Computed values

Task: estimate the vdW-DF-cx result for MgZnNa4Si2Se8 (Amm2) (remark: doubtful: it includes the strain energy of another functional's geometry).
Answer: energy of mixing from MgNa2SiSe4 and ZnNa2SiSe4 in the I-42m structure 1.957 meV/atom

Q: What does r2SCAN meta-GGA give for the (110) surface plane of Ta₅Pt intermetallic (C2/m, #12) (6.3 Å film)?
A: The work function is 3.88 eV.

Task: estimate the r2SCAN+SOC result for RhCuAl₂ intermetallic (Fm3̄m, #225).
Answer: density of states within about 0.4 eV of the Fermi level 0.356 states/eV per atom

Q: What does HSE12s give for Nb₆PtGa intermetallic (I4/mmm, #139)?
A: The computed band gap is 0.00 eV.

Q: What does DFT (PBEsol) give for ordered NaSbSe₀.₅S₁.₅ (Pm, #6)?
A: The electron effective mass is 0.21 m_e.

Task: estimate the r2SCAN+rVV10 result for Ge2SeTe (Pmc21).
Answer: lattice constant c 11.44 Å, density 5.584 g/cm³ and mean spacing of the layers 5.722 Å

Q: What does PET-OMAD-S (machine-learned potential) give for Zr₆C₂N (P4₂/mnm, #136) (remark: without LO-TO splitting)?
A: The highest zone-center phonon is 602 cm-1.

Q: What does r2SCAN meta-GGA give for Cd at the Al position in LaYPd₄Al₂ intermetallic (P6̄m2, #187) (1 in 8)?
A: The lattice constant a is 4.420 Å, the lattice constant c is 9.403 Å, the mean distance from the doped site to its 6 nearest neighbours is 2.743 Å and the change in volume per atom is 0.773 %.

Task: estimate the PBEsol+DMFT result for the (110) surface plane of TiMnIrSn intermetallic (F4̄3m, #216) (8.7 Å film).
Answer: computed band gap 0.00 eV

Task: estimate the DFT (PBEsol) result for ordered LaAl₀.₇₅Ga₀.₂₅ (C2/m, #12).
Answer: bulk modulus 57 GPa

Q: What does HSE06 hybrid DFT give for Ni substituting for Nb in Ba2LaNbO6 (C2/m) (1 in 4)?
A: The computed widest gap near the Fermi level is 1.976 eV, the computed gap between filled and empty levels is 0.516 eV, the net spin moment of the cell is 1 μB and the largest spin moment on one atom is 0.348 μB.

Q: What does DFT-LDA give for a neutral vacancy on the Rh sublattice in FeRh₂Al₃ intermetallic (P4/mmm, #123) (24-atom cell)?
A: The density of states within about 0.4 eV of the Fermi level is 0.552 states/eV per atom.